Calculations on Ga5Zr3 (Cmcm, no. 63) (r2SCAN-relaxed structure, b < a < c) with DFT (PBEsol) yield a ρ₀λ product along a (constant mean free path approximation) of 25.1 ×10⁻¹⁶ Ω m², a b-axis ρ₀λ figure of merit in the constant-mean-free-path approximation of 24.8 ×10⁻¹⁶ Ω m², a ρ₀λ product along c (constant mean free path approximation) of 20.6 ×10⁻¹⁶ Ω m² and a resistivity × mean free path (constant MFP, based on direction-averaged conductivity) of 23.3 ×10⁻¹⁶ Ω m².
With HSE06 hybrid DFT, we obtain for Cu4Si4Y3 (Immm, no. 71) (r2SCAN-relaxed structure, a < b < c) a ρ₀λ product along a (constant mean free path approximation) of 21.4 ×10⁻¹⁶ Ω m², a b-axis ρ₀λ figure of merit in the constant-mean-free-path approximation of 31.8 ×10⁻¹⁶ Ω m², a ρ₀λ product along c (constant mean free path approximation) of 50.0 ×10⁻¹⁶ Ω m² and a resistivity × mean free path (constant MFP, based on direction-averaged conductivity) of 30.6 ×10⁻¹⁶ Ω m².
With r2SCAN + SOC, we obtain for CPbTi2 (P6_3/mmc, no. 194) (remark: not checked against measurements) a ρ₀λ product along a (constant mean free path approximation) of 9.80 ×10⁻¹⁶ Ω m², a ρ₀λ product along c (constant mean free path approximation) of 53.0 ×10⁻¹⁶ Ω m² and a direction-averaged ρ₀λ product (constant mean free path approximation) of 13.5 ×10⁻¹⁶ Ω m².
With r2SCAN + SOC, we obtain for Bi2Pt3S2 (I2_13, no. 199) (at the r2SCAN equilibrium geometry) a ρ₀λ product (constant mean free path approximation) of 40.7 ×10⁻¹⁶ Ω m².
Calculations on β-SiZr (r²SCAN geometry, c < a < b setting) with LAK yield a ρ₀λ product along a (constant mean free path approximation) of 26.1 ×10⁻¹⁶ Ω m², a b-axis ρ₀λ figure of merit in the constant-mean-free-path approximation of 23.8 ×10⁻¹⁶ Ω m², a ρ₀λ product along c (constant mean free path approximation) of 20.8 ×10⁻¹⁶ Ω m² and a resistivity × mean free path (constant MFP, based on direction-averaged conductivity) of 23.4 ×10⁻¹⁶ Ω m².
With r2SCAN meta-GGA, we obtain for cubic Laves phase Be2Cu (remark: not checked against measurements) a ρ₀λ product (constant mean free path approximation) of 13.3 ×10⁻¹⁶ Ω m².
Calculations on AlLuPt (Pnma, no. 62) (r2SCAN-relaxed structure, b < a < c) with r2SCAN + SOC yield a ρ₀λ product along a (constant mean free path approximation) of 17.7 ×10⁻¹⁶ Ω m², a b-axis ρ₀λ figure of merit in the constant-mean-free-path approximation of 16.4 ×10⁻¹⁶ Ω m², a ρ₀λ product along c (constant mean free path approximation) of 34.0 ×10⁻¹⁶ Ω m² and a resistivity × mean free path (constant MFP, based on direction-averaged conductivity) of 20.4 ×10⁻¹⁶ Ω m².
Calculations on Cr3Si-type Mo3Si (at the r2SCAN equilibrium geometry) with HSE06 hybrid DFT yield a ρ₀λ product (constant mean free path approximation) of 9.62 ×10⁻¹⁶ Ω m².
Calculations on Ba2Ge4Ir4Mg (Cmcm, no. 63) (r2SCAN-relaxed structure, b < a < c) with r2SCAN + SOC yield a ρ₀λ product along a (constant mean free path approximation) of 30.6 ×10⁻¹⁶ Ω m², a b-axis ρ₀λ figure of merit in the constant-mean-free-path approximation of 172 ×10⁻¹⁶ Ω m², a ρ₀λ product along c (constant mean free path approximation) of 35.1 ×10⁻¹⁶ Ω m² and a resistivity × mean free path (constant MFP, based on direction-averaged conductivity) of 44.8 ×10⁻¹⁶ Ω m².
With DFT (PBEsol), we obtain for AlNbNi2 (Fm-3m, no. 225) (at the r2SCAN equilibrium geometry) (remark: the lattice has imaginary phonons at 295 K in one or more functionals) a ρ₀λ product (constant mean free path approximation) of 12.7 ×10⁻¹⁶ Ω m².
With LAK, we obtain for LiRh3 (Imm2, no. 44) (at the r2SCAN equilibrium geometry, lattice constants ordered a < c < b) a ρ₀λ product along a (constant mean free path approximation) of 4.62 ×10⁻¹⁶ Ω m², a b-axis ρ₀λ figure of merit in the constant-mean-free-path approximation of 10.4 ×10⁻¹⁶ Ω m², a ρ₀λ product along c (constant mean free path approximation) of 6.67 ×10⁻¹⁶ Ω m² and a resistivity × mean free path (constant MFP, based on direction-averaged conductivity) of 6.49 ×10⁻¹⁶ Ω m².
With DFT (PBEsol), we obtain for orthorhombic NiSiTi (Pnma, no. 62) (r2SCAN-relaxed structure, b < a < c) a ρ₀λ product along a (constant mean free path approximation) of 120 ×10⁻¹⁶ Ω m², a b-axis ρ₀λ figure of merit in the constant-mean-free-path approximation of 79.1 ×10⁻¹⁶ Ω m², a ρ₀λ product along c (constant mean free path approximation) of 125 ×10⁻¹⁶ Ω m² and a resistivity × mean free path (constant MFP, based on direction-averaged conductivity) of 103 ×10⁻¹⁶ Ω m².
With DFT (PBEsol), we obtain for CdCoLa4 (F-43m, no. 216) (at the r2SCAN equilibrium geometry) a ρ₀λ product (constant mean free path approximation) of 43.5 ×10⁻¹⁶ Ω m².
With HSE06 hybrid DFT, we obtain for Mo3Al2C (P4132) (r2SCAN structure) a ρ₀λ product (constant mean free path approximation) of 23.3 ×10⁻¹⁶ Ω m².
With r2SCAN meta-GGA, we obtain for L12 NbRu3 (at the r2SCAN equilibrium geometry) a ρ₀λ product (constant mean free path approximation) of 4.87 ×10⁻¹⁶ Ω m².
With HSE06 hybrid DFT, we obtain for RhSi3Y2 (P6_3/mmc, no. 194) (at the r2SCAN equilibrium geometry) a ρ₀λ product along a (constant mean free path approximation) of 37.2 ×10⁻¹⁶ Ω m², a ρ₀λ product along c (constant mean free path approximation) of 23.4 ×10⁻¹⁶ Ω m² and a resistivity × mean free path (constant MFP, based on direction-averaged conductivity) of 31.1 ×10⁻¹⁶ Ω m².